In$_4$Te$_2$SeS (#156)
functional: PBE+D3(BJ)
unit-cell edge length a: 4.161 Å
c lattice constant: 16.77 Å

calcium nitride hydride(11$\bar{2}$0) slab (#164), t$_{film}$ = 7.0 Å
functional: PBE
film thickness measured between the outermost atomic centers: 5.126 Å
min. internuclear distance: 2.203 Å